With DFT-PBEsol, we obtain for MgTa2S6 (magnesium tantalum sulfide) (No. 12) a formation energy of -0.8 eV per atom.
Calculations on La2HfN (lanthanum hafnium nitride) (No. 71) with WC (remark: doubtful: it includes the strain energy of another functional's geometry) yield a formation energy of -0.8 eV per atom.
With vdW-DF3-opt1, we obtain for RbPbSbBr6 (No. 149) a formation energy of -1.2 eV per atom.
Calculations on RbAgAlF6 (rubidium silver aluminum fluoride) (No. 5) with PBEsol+D3(BJ) (remark: doubtful: it includes the strain energy of another functional's geometry) yield a formation energy of -2.5 eV per atom.
With SevenNet-l3i5 (machine-learned potential), we obtain for Ba3SrO4 (Pm-3m) a formation energy of -2.5 eV per atom.
Calculations on intermetallic Ba3Ca (No. 25) with DFT (LDA) yield a formation energy of 0.0 eV per atom.
With DFT-r2SCAN, we obtain for Ba2Ir2RhAuB4 (No. 21) a formation energy of -0.4 eV per atom.
With PET-OMat-S (machine-learned potential), we obtain for BaSrPdMg (R3m) a formation energy of -0.4 eV per atom.
Calculations on MgCd2ZnSe4 (P3m1) with DFT-PBEsol yield a formation energy of -0.7 eV per atom.
Calculations on Fe4TiSi3 (P4/mmm) with RPA@r²SCAN yield a formation energy of -0.5 eV per atom.
With PET-MAD-S 1.6 (machine-learned potential), we obtain for Ga5AlN4Sb2 (No. 156) a formation energy of -0.4 eV per atom.
With DFT-HSE06, we obtain for Zn2CdHgS4 (zinc cadmium mercury sulfide) (No. 111) a formation energy of -0.7 eV per atom.
With DFT-r2SCAN, we obtain for PdTeSe (Pmn21) a formation energy of -0.3 eV per atom.
With r²SCAN+SOC, we obtain for CuSbTe2 (No. 62) (remark: doubtful: it includes the strain energy of another functional's geometry) a formation energy of -0.1 eV per atom.
Calculations on Zr2NbPd (P4/mmm) with SCAN yield a formation energy of -0.4 eV per atom.
Calculations on NaScBi2O6 (sodium scandium bismuth oxide) (No. 146) with DFT (LDA) (remark: doubtful: it includes the strain energy of another functional's geometry) yield a formation energy of -2.1 eV per atom.